Calculated properties

Q: What does LAK on r2SCAN geometries give for a Zn atom (bonded to 4 O; 3.95 Å from the defect) at an O vacancy holding one H (charge +1; as H on metal; the missing O was bonded to 1 Ga and 2 Zn; nearest metals Ga at 1.8 Å, Zn at 1.9 Å, Zn at 2.6 Å, Zn at 3.4 Å and Ga at 3.4 Å) in amorphous Ga-Zn mixed oxide with a molar Ga-to-Zn ratio of 1:2 (remark: such values missed their lab check; a learned potential made the glass)?
A: The C_Q(⁶⁷Zn) is 15.8 MHz.

Task: estimate the r2SCAN result for a Zn atom (bonded to 4 O; 2.43 Å from the defect) at interstitial H (charge +1; as a hydroxyl; nearest metals Zn at 2.4 Å, In at 2.5 Å, Zn at 2.7 Å, In at 2.7 Å and Ga at 3.0 Å) in amorphous mixed oxide of indium, gallium and zinc in the atomic proportions 2:1:3 (remark: such values missed their lab check; a learned potential made the glass; includes a lasting rearrangement of the glass).
Answer: C_Q(⁶⁷Zn) 23.2 MHz and EFG tensor asymmetry 0.35

Task: estimate the HSE06 on r2SCAN geometries result for a Zn atom (bonded to 4 O; 3.91 Å from the defect) at an O vacancy with one H 2.9 Å away (charge -1; as H on metal; the missing O was bonded to 4 Zn; the metals nearest to the vacant site are Zn at 1.1 Å, Zn at 1.6 Å, Zn at 2.2 Å, Zn at 3.2 Å and Zn at 3.3 Å) in amorphous mixed oxide of indium, gallium and zinc in the atomic proportions 1:1:4 (remark: such values missed their lab check; a learned potential made the glass; metals trap two of the electrons, and in HSE06 such forms are almost never as stable as charge +1; includes a lasting rearrangement of the glass; the sign means little, as η is near 1).
Answer: C_Q(⁶⁷Zn) -30.9 MHz

Task: estimate the r2SCAN result for a Zn atom (bonded to 4 O; 3.56 Å from the defect) at an O vacancy holding one H (charge +1; as H on metal; the missing O was bonded to 2 In and 2 Zn; nearest metals Zn at 1.9 Å, In at 2.2 Å, In at 2.4 Å, Zn at 2.7 Å and Zn at 3.6 Å) in amorphous In-Zn mixed oxide with a molar In-to-Zn ratio of 1:5 (remark: such values missed their lab check; a learned potential made the glass).
Answer: C_Q(⁶⁷Zn) 13.6 MHz and EFG tensor asymmetry 0.41

Q: What does HSE06 on r2SCAN geometries give for a Zn atom (bonded to 4 O; 3.55 Å from the defect) at an O vacancy holding two H (charge +2; as one H on metal and a hydroxyl; the missing O was bonded to 3 In and 1 Zn; nearest metals Zn at 1.7 Å, In at 2.0 Å, In at 2.6 Å, In at 3.0 Å and In at 3.6 Å) in amorphous In-Zn mixed oxide with a molar In-to-Zn ratio of 1:3 (remark: such values missed their lab check; a learned potential made the glass; the sign means little, as η is near 1)?
A: The C_Q(⁶⁷Zn) is -21.5 MHz.

Task: estimate the r2SCAN with semicore states result for a Zn atom (bonded to 4 O at 1.95 to 2.01 Å) in amorphous In-Zn mixed oxide with a molar In-to-Zn ratio of 1:2 (pristine, quenched model 6) (remark: such values missed their lab check; a learned potential made the glass; the sign means little, as η is near 1).
Answer: C_Q(⁶⁷Zn) -6.9 MHz

Task: estimate the r2SCAN result for a Zn atom (bonded to 4 O; 3.54 Å from the defect) at interstitial H (charge +1; as a hydroxyl; nearest metals Zn at 2.4 Å, In at 2.6 Å, In at 2.7 Å, In at 2.7 Å and Zn at 3.0 Å) in amorphous In-Zn oxide (In:Zn = 2:1) (remark: such values missed their lab check; a learned potential made the glass; includes a lasting rearrangement of the glass).
Answer: C_Q(⁶⁷Zn) 23.4 MHz and EFG tensor asymmetry 0.77

Q: What does LAK on r2SCAN geometries give for a Zn atom (bonded to 4 O at 1.91 to 2.06 Å) in amorphous mixed oxide of indium, gallium and zinc in the atomic proportions 1:3:6 (pristine, quenched model 8) (remark: such values missed their lab check; a learned potential made the glass)?
A: The C_Q(⁶⁷Zn) is -22.2 MHz.

Q: What does HSE06 on r2SCAN geometries give for a Zn atom (bonded to 5 O; to 4 O without the defect; 3.91 Å from the defect) at an O vacancy (charge +2; the missing O was bonded to 2 Ga and 2 Zn; nearest metals Ga at 2.1 Å, Zn at 2.2 Å, Zn at 2.5 Å, Ga at 2.6 Å and Ga at 3.4 Å) in amorphous mixed oxide of indium, gallium and zinc in the atomic proportions 1:2:1 (remark: such values missed their lab check; a learned potential made the glass)?
A: The C_Q(⁶⁷Zn) is -24.7 MHz.

Task: estimate the LAK on r2SCAN geometries result for a Zn atom (neighbours O at 2.00, 2.01, 2.02 and 2.16 Å; H at 1.77 Å; nearest metal Zn at 2.92 Å; 1.77 Å from the defect) at interstitial H (charge -1; as H on metal; nearest metals Zn at 1.8 Å, Zn at 1.8 Å, Zn at 2.6 Å, Zn at 2.8 Å and Zn at 2.8 Å) in amorphous Ga-Zn mixed oxide with a molar Ga-to-Zn ratio of 1:5 (remark: such values missed their lab check; a learned potential made the glass; usually not the lowest form at this charge).
Answer: C_Q(⁶⁷Zn) -4.3 MHz and EFG tensor asymmetry 0.53

Q: What does r2SCAN give for a Zn atom (neighbours O at 1.94, 1.95 and 2.15 Å; H at 1.62 Å; nearest metal Zn at 2.78 Å; 1.62 Å from the defect) at an O vacancy with one H 2.2 Å away (charge -1; as H on metal; the missing O was bonded to 2 Ga and 2 Zn; the metals nearest to the vacant site are Ga at 1.4 Å, Ga at 1.6 Å, Zn at 2.1 Å, Zn at 2.6 Å and Zn at 2.7 Å) in amorphous Ga-Zn oxide (Ga:Zn = 1:1) (remark: such values missed their lab check; a learned potential made the glass; metals trap two of the electrons)?
A: The C_Q(⁶⁷Zn) is 28.6 MHz and the EFG tensor asymmetry is 0.23.

Q: What does r2SCAN with semicore states give for a Zn atom (bonded to 4 O at 1.91 to 2.00 Å) in amorphous mixed oxide of indium, gallium and zinc in the atomic proportions 2:1:2 (pristine, quenched model 7) (remark: such values missed their lab check; a learned potential made the glass)?
A: The C_Q(⁶⁷Zn) is 9.7 MHz.

Task: estimate the LAK on r2SCAN geometries result for a Zn atom (bonded to 4 O; 3.67 Å from the defect) at an O vacancy holding one H (charge -1; as H on metal; the missing O was bonded to 3 Ga; nearest metals Ga at 1.2 Å, Ga at 1.8 Å, Ga at 2.8 Å, Ga at 2.9 Å and Zn at 3.5 Å) in amorphous Ga-Zn oxide (Ga:Zn = 2:1) (remark: such values missed their lab check; a learned potential made the glass; metals trap two of the electrons).
Answer: C_Q(⁶⁷Zn) 32.6 MHz

Task: estimate the LAK on r2SCAN geometries result for a Zn atom (bonded to 5 O; 2.92 Å from the defect) at an O vacancy with one H 2.1 Å away (charge -1; as H on metal; the missing O was bonded to 2 In, 1 Ga and 1 Zn; the metals nearest to the vacant site are In at 1.3 Å, In at 2.1 Å, Ga at 2.3 Å, Zn at 2.7 Å and Ga at 3.4 Å) in amorphous InGaZnO4 (cooled at 3 K/ps) (remark: such values missed their lab check; a learned potential made the glass; metals trap two of the electrons, and in HSE06 such forms are almost never as stable as charge +1).
Answer: C_Q(⁶⁷Zn) -26.8 MHz